Computed values

| Formula | System | Method | Remark | Thermochemical threshold energy at 0 K [eV] |
|---|---|---|---|---|
| Mg(CF3)⁻ formation through loss of neutral CF3 in DEA to gaseous Mg(CF3)2 | - | r2SCAN-D4//ωB97X-D3(BJ) | not checked against measurements | 1.04 |
| the gas-phase dissociative ionization e⁻ + CoF2Cl → CoF2 + Cl⁺ + 2 e⁻ | - | B2GP-PLYP-D3(BJ)//ωB97X-D3(BJ) | not checked against measurements | 14.60 |
| the gas-phase dissociative ionization e⁻ + RuH2Cl2 → RuH2Cl⁺ (rearranged) + Cl + 2 e⁻ | - | PBE0-D3(BJ)//ωB97X-D3(BJ) | not checked against measurements; a ground state's spin is unsure | 11.96 |
| gas-phase dissociative electron attachment e⁻ + Fe(CO)4(NCMe) → Fe(CO)4⁻ + MeCN | NCMe: acetonitrile | B2GP-PLYP-D3(BJ)//ωB97X-D3(BJ) | not checked against measurements; the double hybrid and the other functionals disagree; spin-contaminated | 0.33 |
| reaction TeBr(NH2)(g) + e⁻ → TeBr⁺(g) + NH2⁻(g) + e⁻ | - | CCSD(T)//ωB97X-D3(BJ) | not checked against measurements | 10.25 |
| gas-phase dissociative electron attachment e⁻ + Zn(EtCp)2 → Zn(EtCp)⁻ (as loosely held pieces) + EtCp | - | ωB97M-V//ωB97X-D3(BJ) | not checked against measurements | 0.73 |
| appearance of Br⁺ from gaseous MoCl2Br3 under electron impact (co-products: MoCl2Br2 + 2 e⁻) | - | r2SCAN-D4//ωB97X-D3(BJ) | not checked against measurements | 13.25 |
| gas-phase dissociative ionization e⁻ + Al(EtCp) → Al⁺ + EtCp + 2 e⁻ | - | ωB97M-V//ωB97X-D3(BJ) | not checked against measurements | 9.68 |
| electron-impact dissociative attachment of Si2H4 gas forming Si2H3 and H⁻ | parent molecule: disilene | PBE0-D3(BJ)//ωB97X-D3(BJ) | not checked against measurements | 2.65 |
| gas-phase dissociative ionization e⁻ + AlMe(dmae) → AlMe⁺ + dmae + 2 e⁻ | dmae: 2-dimethylaminoethoxo | B2GP-PLYP-D3(BJ)//ωB97X-D3(BJ) | not checked against measurements | 11.87 |
| C2H5⁻ + CF3 fragmentation channel in DEA to gaseous CF3CH2CH3 | parent molecule: 1,1,1-trifluoropropane | CCSD(T)//ωB97X-D3(BJ) | not checked against measurements | 4.57 |
| appearance of F⁺ from gaseous TaF4Cl under electron impact (co-products: TaF3Cl + 2 e⁻) | - | ωB97M-V//ωB97X-D3(BJ) | not checked against measurements | 23.27 |